DFT (r2SCAN) gives a Be$_\text{Si}$ center in hexagonal tungsten disilicide (1 in every 18 substituted) an energy of substitution of -0.55 eV.

DFT (r2SCAN) gives the (100) surface of monoclinic Ba$_{2}$SbSnP [No. 11] (7.4 Å thick layer) an EA of 2.39 eV.

DFT (r2SCAN) predicts that Al substituting for Fe in Cs4FeO3 [P-1] (1 in 4) (remark: doubtful: two programs disagree under PBEsol) has a total spin magnetic moment of the cell of 13 μ_B.

TM predicts that a neutral V$_\text{Ge}$ center (next to 2 Ge and 2 Si) in monoclinic Ge$_{3}$Si$_{8}$C [No. 8] (supercell size: 36 atoms) has a mean density of states in a window of roughly ±0.4 eV centred on E$_{F}$ of 0.125 states/eV per atom.

TASK predicts that a Fe$_\text{Zr}$ center in c-zirconium(IV) nitride (1 in every 12 substituted) (remark: doubtful: the moment doesn't fit the electron count, so bands are partly filled on this k-mesh) has a total spin magnetic moment of the cell of 4.22 μ_B and a largest on-site spin moment of 3.636 μ_B.

hybrid DFT (HSE06) predicts that orthorhombic AuCu$_{4}$Mg$_{2}$Zn$_{2}$ [No. 44] has an enthalpy of formation of -0.14 eV/atom.

DFT (PBEsol) predicts that a Sn$_\text{In}$ center in orthorhombic Gd$_{3}$InO$_{6}$ [No. 36] (1 in every 4 substituted) (remark: doubtful) has a total spin magnetic moment of the cell of 83.07 μ_B.

DFT (r2SCAN) predicts that an Ag$_\text{Cu}$ center in tetragonal Ca$_{2}$AuCu [No. 123] (1 in every 8 substituted) has a mean density of states in a window of roughly ±0.4 eV centred on E$_{F}$ of 0.619 states/eV per atom.

DFT (r2SCAN) gives a neutral Pt$_\text{Co}$ center (site 1 of 2) in hexagonal IrCo$_{6}$Pt [No. 187] (pure-element reservoirs, 24-atom supercell) a formation energy E$_{f}$ of 0.09 eV.

PET-OMat-S (machine-learned potential) gives Sc3AgZn8 [P3m1] a speed of sound (shear waves, polycrystal) of 2.381 km s⁻¹ and a θ$_{D}$ from the mean sound velocity of 309.8 K.

r²SCAN+rVV10 gives a neutral V$_\text{W}$ center in tetragonal NbWCr$_{2}$ [No. 123] (supercell size: 32 atoms) a mean density of states in a window of roughly ±0.4 eV centred on E$_{F}$ of 0.875 states/eV per atom.

optB88-vdW gives hexagonal Ta$_{2}$V$_{3}$Rh [No. 194] a mean density of states in a window of roughly ±0.4 eV centred on E$_{F}$ of 1.016 states/eV per atom.

DFT (r2SCAN) predicts that tetragonal CaMg$_{2}$Y$_{3}$ [No. 123] has an average volume per atom of 31.1 Å³/atom.

hybrid DFT (HSE06) gives the (10$\bar{1}$1) surface of hexagonal vanadium diboride (11.7 Å thick layer) (remark: doubtful: it includes the strain energy of another functional's geometry) a surface energy per unit area of 2.21 J m⁻².

hybrid DFT (HSE06) predicts that monoclinic V$_{2}$IrTe$_{6}$ [No. 12] (remark: doubtful: it includes the strain energy of another functional's geometry) has an enthalpy of formation of -0.49 eV/atom.

DFT (PBEsol) predicts that a Mo$_\text{V}$ center in orthorhombic Ag$_{3}$VSe$_{4}$ [No. 31] (1 in every 4 substituted) has a total spin magnetic moment of the cell of 1 μ_B and a largest on-site spin moment of 0.327 μ_B.